Task: estimate the ωB97X-D3(BJ) result for vapor-phase SiHCl insertion into a bond of SiHCl3 producing SiH2ClSiCl3.
Answer: Hirshfeld charge on the Si at the reaction site in the product 0.25 e